Task: estimate the PBEsol result for the band of the up-and-down vibration of H bonded to three Rh (mixed with the in-plane vibration of H bonded to three Rh; one mode per cell) at the reacting site after the step SiH2Cl* → SiH2* + Cl* (earlier: SiH2Cl2 dissociates at its bond to Cl) on bare Rh(111) (1.0 nm² cell) (remark: not checked against measurements; the product may have lower forms).
Answer: infrared band strength per cell for out-of-plane polarisation 0.0 km/mol